DFT results

According to RPA@r2SCAN, Fe3 Si2 Ti1 (P-3m1, trigonal) has an E_mix (ref. FeSi and FeTi, both Pm-3m) of -208.9 meV/atom.